tetragonal intermetallic ScCrIr4Ga2 (space group #123); r²SCAN; electrons per atom (filled shells, Sc 3d) 1.9; band centre from the Fermi level (filled shells, Sc 3d) -2.96 eV; electrons per atom (filled shells, Cr 3d) 4.9; band centre from the Fermi level (filled shells, Cr 3d) -2.39 eV; electrons per atom (filled shells, Ir 5d) 8.0; band centre from the Fermi level (filled shells, Ir 5d) -3.08 eV
monoclinic intermetallic La11Co4In9 (space group #10); r²SCAN; states at the Fermi level 0.58 per eV per atom